First-principles data

| Formula | Case | Theory | Remark | Result |
|---|---|---|---|---|
| clean, fully strained Si₀.₅Ge₀.₅(001)-2×1, lattice-matched in plane to Si (strain −2.0%) | reaction Si2H6(g) → Si2H5* + H* (dissociative adsorption) at the two atoms of one dimer (bare Ge and bare Ge), 2.36 nm² slab cell | r²SCAN+rVV10 | one random arrangement of the alloy | product-state bond length of the newly formed Si–Ge bond 2.38 Å; product-state bond length of the newly formed H–Ge bond 1.54 Å |
| bare Ge(100), with buckled dimers (p(2×2)) | reaction SiH3Cl → SiH3* + Cl*, 1.28 nm² cell | r²SCAN+rVV10 | - | bond distance of the new Si-Ge bond in the final state 2.38 Å; bond distance of the new Cl-Ge bond in the final state 2.21 Å |